compound  symmetry  system  theory  remark  lowest plasmon resonance energy (max-conductivity or avg. polarization) [eV]
MgPd2Sn2  P-3m1  wavelength: 633, thickness: 10  r2SCAN, for the best-conducting or the mean polarisation  -  12.58
SrBi6Te  P4/mmm  -  r2SCAN, for the best-conducting or the mean polarisation  -  4.48
CaTe2Br  Cmcm  wavelength: 633, thickness: 10  r2SCAN+rVV10, for the best-conducting or the mean polarisation  -  3.55
PtGaAl  F-43m  wavelength: 532, thickness: 10  PBE, for the best-conducting or the mean polarisation  -  15.44
BaSrBi2  Pmma  -  r2SCAN, for the best-conducting or the mean polarisation  above a zero of ε1 at 3.05 eV that is too damped to count  5.51
BaIn6Sb2  P4/mmm  -  r2SCAN, for the best-conducting or the mean polarisation  -  11.22
ScHf3Ni2  Fmm2  -  r2SCAN, for the best-conducting or the mean polarisation  -  16.10
CaMgPd2  Fm-3m  -  r2SCAN, for the best-conducting or the mean polarisation  -  10.95